We ran PBEsol at r2SCAN's lattice on $\mathrm{Cd_{In}}$–$\mathrm{N_{P}}$ in zincblende InP (charge -1, C3v symmetry, local vibrational mode: the 2nd highest of 2) and found that its harmonic wavenumber for a supercell of 64 lattice sites with single-k-point sampling is 384 cm⁻¹.